LAK on r2SCAN geometries run on amorphous InGaZnO4 of low density (5.24 g/cm³), In atom (with a share of the trapped electrons; neighbours O at 2.09, 2.19, 2.21 and 2.57 Å; nearest metal In at 2.74 Å; 1.56 Å from the defect) at an O vacancy with one H 3.9 Å away (charge -1; as H on metal; the missing O was bonded to 2 In and 1 Ga; the metals nearest to the vacant site are In at 1.6 Å, In at 2.0 Å, In at 2.9 Å, In at 3.5 Å and Ga at 3.5 Å) (remark: such values missed their lab check, which had only other elements; a learned potential made the glass; metals trap two of the electrons, and in HSE06 such forms are almost never as stable as charge +1) finished: ¹¹⁵In C_Q = -357 MHz, quadrupole asymmetry parameter η = 0.09
DD-PBE0 on HSE06 geometries run on monoclinic ZrO2 (P21/c), C on O's site next to N on O's site, charge 0, spin 1/2, on the O site with 4 Zr at a mean 2.21 Å and the O site with 3 Zr at a mean 2.09 Å, about C1 symmetry (remark: this charge is never the stable one) finished: spin population summed over all C atoms = 0.35 electrons, spin population summed over all N atoms = 0.35 electrons, spin population summed over all O atoms = 0.11 electrons, spin population summed over all Zr atoms = 0.18 electrons
binary-encounter-Bethe (BEB) theory on G0W0 levels//ωB97X-D3(BJ) run on gaseous InMe2(OMe), name: methoxodimethylindium (remark: this method missed its lab check) finished: peak electron-impact TICS = 16.2 Å²
PBEsol on HSE06 geometries run on alpha-Al₂O₃, complex of a native O interstitial and Y incorporated on the Al sublattice, charge +2, spin 1, about C1 symmetry, nucleus: Y with 8 O at 2.07 to 2.96 Å, part of the defect, 4.21 Å from the atom with the most spin (remark: the isotropic part lacks core polarization) finished: isotropic hyperfine constant a of yttrium-89 = -3.07 MHz, ⁸⁹Y dipolar hyperfine coupling constant T (A∥ = A_iso + 2T) = -1.54 MHz
HSE06 hybrid DFT run on InAlP2 (P-4m2), Pd on In's site finished: highest stable defect charge state = 1 e, minimum stable charge q_min = -2 e
RPBE run on InP (F-43m), ordered alloy with Sb on 1 of 8 P sites, neutral In8P7Sb cell of symmetry F-43m, in tension along [111], other stresses relaxed (remark: not checked against measurements; earlier instabilities weren't tested) finished: tensile σ_ideal (first true-stress peak) = 8.17 GPa, engineering strain corresponding to the ideal tensile strength = 14 %, Δσ_ideal/σ_ideal(pure host) = -12.1 %
HSE06-D3(BJ)//r2SCAN+rVV10 run on (010) YF₃, reaction Y(OCH3)2* + F* → Y vacancy + YF(OCH3)2(g) at a top Y atom (originally bonded to 8 F), lateral cell area of 1.66 nm² (remark: not checked against measurements) finished: desorption energy (E_des) of the etch product = 6.11 eV
r2SCAN+rVV10//rev-vdW-DF2 run on reaction Zr(CH3)2(Cp)* → Zr(CH3)2* + (Cp)* on Al-terminated D023-ZrAl3(110) (remark: the same calculation in rev-vdW-DF2 missed its lab check; a much lower path may exist; DFT didn't follow the whole path) finished: reaction barrier measured from the adsorbed reactant = 2.09 eV